DFT results

## α-cristobalite SiO₂(101) surface with 4.9 Si-H groups per nm², reaction Si-H* + Hf(MeCp)2Me(OMe) → Si-OMe* + HfH(MeCp)2Me (Hf(MeCp)2Me(OMe) = methoxo(methyl)bis(methylcyclopentadienyl)hafnium), 1.63 nm² supercell
r2SCAN+rVV10 results
length of the new Si-O bond in the product: 1.61 Å